rev-vdW-DF2 gives the dissociation of adsorbed SiHCH3 into adsorbed SiCH3 and adsorbed H on the Si-terminated (021) surface of C49-TiSi2 (indexed with a < c < b) (remark: this method missed its lab check) an activation barrier from the adsorbed reactant of 0.24 eV.

r²SCAN+rVV10//rev-vdW-DF2 predicts that CCHCHCCCO* → CCHCHCC* + CO* on Mo(111) (remark: the same calculation in rev-vdW-DF2 missed its lab check; the barrier may be too low, as DFT didn't follow the whole path) has an activation barrier from the adsorbed reactant of 0.70 eV.

rev-vdW-DF2 predicts that the reaction Rh(EtCp)(cod)* → Rh(cyclo[C(CHCH3)CHCHCHCH])(cod)* + H* on Rh(111) (cod: 1,5-cyclooctadiene) (remark: this method missed its lab check) has an activation barrier from the adsorbed reactant of 0.33 eV and an energy of the transition state relative to the gas-phase reactant of -1.23 eV.

RPBE//rev-vdW-DF2 gives IrCl(CO)3 dissociation into IrCl(CO)2 and CO on the Si-terminated (011) surface of IrSi (lattice axes b < a < c) (remark: it probably has a faster way to split) an activation barrier from the adsorbed reactant of 0.01 eV and an energy of the transition state relative to the gas-phase reactant of -1.56 eV.

rev-vdW-DF2 predicts that the reaction AlH2(N(CH3)2)* → AlH2* + N(CH3)2* on Al-terminated Al3Ta(110) (remark: this method missed its lab check) has an activation barrier from the adsorbed reactant of 0.98 eV and an energy of the transition state relative to the gas-phase reactant of -1.48 eV.

rev-vdW-DF2 gives Rh(C2H5)F(ads) → Rh(C2H5)(ads) + F(ads) on RhAl(110) with mixed Al/Rh termination (remark: this method missed its lab check) an activation barrier from the adsorbed reactant of 0.16 eV.

RPBE//rev-vdW-DF2 gives the reaction SiOH* → OH* + Si* on Mo/Si-terminated tetragonal MoSi2(110) (remark: the barrier may be too low, as DFT didn't follow the whole path) an activation barrier from the adsorbed reactant of 0.95 eV.

rev-vdW-DF2 gives *CH3CHC → *CH2CHC + *H over Ir(111) (remark: this method missed its lab check) an activation barrier from the adsorbed reactant of 0.78 eV.